Task: estimate the rev-vdW-DF2 result for RhH(CO)4 adsorbed on CO-precovered Rh(111) with 7.9 CO per nm² (surface cell area 1.01 nm²) (remark: a bond is so stretched that an adsorbate may be little more than its pieces; a ligand is bound by another atom than usual; a pose with a barely broken bond is lower; an adsorbed state may be short-lived).
Answer: shortest Rh-Rh bond length at the adsorbate/surface interface 2.77 Å, minimum adsorbate–surface C–Rh distance 1.98 Å, minimum adsorbate–surface H–Rh distance 1.70 Å, longest Rh–C bond in the adsorbed species 2.02 Å, longest C–O bond in the adsorbed species 1.20 Å and intramolecular Rh–H bond length of the adsorbed species 1.75 Å